Computed values

We ran r²SCAN on the Mn<sub>3</sub>(AsO<sub>4</sub>)<sub>2</sub>(110) surface (P4<sub>3</sub>32) (remark: may be polar) and found that its γ<sub>surf</sub> is 0.6 J/m2.
When KC2PO4N4H6 (Fdd2) is calculated with r²SCAN, the volumetric mass density is 2.01 g/cc, the ΔE vs. competing phases is 35 meV atom⁻¹ and the cohesive energy (E<sub>coh</sub>) is 4.52 eV atom⁻¹.
We ran r²SCAN on Hf<sub>8</sub>Tl<sub>2</sub>Al<sub>2</sub>N<sub>5</sub> (P-3m1) and found that its bulk modulus B<sub>0</sub> is 154 GPa.
When Co<sub>3</sub>Sb (Cmcm) is calculated with r²SCAN, the magnetic moment is 1.3 Bohr magnetons per atom.